First-principles data

formula, space group, system, theory, remark, result
LaPt5, P6/mmm, "Ba substituting for La, 1 in 6", PBEsol, -, density of states within about 0.4 eV of the Fermi energy 0.644 states/eV per atom
Pd3Ga7, Im-3m, "neutral Ga vacancy (4-fold site), 40-atom cell, Ga-rich", PBEsol, doubtful, E_form 1.68 eV
Ru2NbTi (110), P4/mmm, thickness t = 4.4 Å, r²SCAN, -, WF 4.33 eV
ordered Cd0.8Hg0.2Te, Imm2, -, PBEsol, without LO-TO splitting, highest-frequency Γ mode without LO–TO splitting 154 cm-1
zinc-blende Si0.5Sn0.5, -, "Vac_Sn[0] defect, calculated in a cell of 32 atoms", PW91, -, total spin moment m_s of the cell 0.004 Bohr magnetons; maximum spin magnetic moment on a single atom 0.000 Bohr magnetons
NiPtGeSi, P21/m, -, PET-OMat-S (machine-learned potential), -, volume per atom 14.5 A^3/atom
AlB2-type HfB2, P6/mmm, "neutral B vacancy, 24-atom cell, B-rich", PBEsol, doubtful: it includes the strain energy of another functional's geometry, E_form 3.97 eV
LiBiCl4, C2/m, "sheet, 1 layer", PBE+D3(BJ), -, ΔH_f -1.31 eV per atom
ordered Hf0.5Ti0.5N, P4/mmm, "O_N defect (next to 2 Hf and 4 Ti), substitution level 1/16", PBE, -, density of states within about 0.4 eV of the Fermi energy 0.386 states/eV per atom
AlIn2N2P, Cm, "Vac_In[0] defect (site 3 of 4), calculated in a cell of 36 atoms", r²SCAN, -, average outward displacement of the defect's nearest neighbors -0.166 angstrom; maximum displacement of a host atom from its unrelaxed position 1.051 angstrom
In2GaP3, I-4m2, -, PBE, doubtful: it includes the strain energy of another functional's geometry, ΔH_f -0.26 eV per atom
Be9MgGa2, P-62m, -, PBE, -, density of states within about 0.4 eV of the Fermi energy 0.174 states/eV per atom